1. InAl₇ (P4/mmm, #123): DFT (PBEsol) density 3.627 g/cc, average nearest-neighbour interatomic distance 2.855 Å, lattice parameter a 5.889 Å, unit-cell parameter c 4.010 Å, average distance from the In site to its 12 nearest neighbors 2.950 Å
2. alpha-PbO: PBE+D3(BJ) density 9.212 g/cc, average nearest-neighbour interatomic distance 2.333 Å, lattice parameter a 4.015 Å, unit-cell parameter c 4.991 Å, average distance from the Pb site to its 4 nearest neighbors 2.333 Å [observed: density = 9.14 g/cm³ (litharge, printed as specific gravity), a = 3.986, c = 5.011 Å (litharge)]
3. WPBr (P6̄m2, #187): PBE+D3(BJ) density 9.186 g/cc, average nearest-neighbour interatomic distance 2.546 Å, lattice parameter a 3.165 Å, unit-cell parameter c 12.29 Å, average distance from the Br site to its 3 nearest neighbors 2.646 Å
4. HfSiO4 (Cmmm): DFT (PBE) density 7.232 g/cc, average nearest-neighbour interatomic distance 1.862 Å, lattice parameter a 6.371 Å, unit-cell parameter b 6.563 Å, unit-cell parameter c 2.971 Å, average distance from the Hf site to its 6 nearest neighbors 2.066 Å [observed: HfSiO4 (zircon type (hafnon), I41/amd): density = 6.95 g/cm³ (synthetic)]